With optB88-vdW, we obtain for C4H10Se (P2_1) (at a pressure of 2 GPa) an electron effective mass m* of 1.10 m_e. Calculations on IrPt2Si4 (C2/m) with r²SCAN yield a D_calc of 10.66 g/cm3, an average distance from each atom to its closest neighbor of 2.397 Å, an a-axis lattice constant of 11.84 Å, a unit cell dimension b of 3.334 Å, a lattice parameter c of 6.102 Å and a lattice parameter β (conventional cell) of 116.0 deg.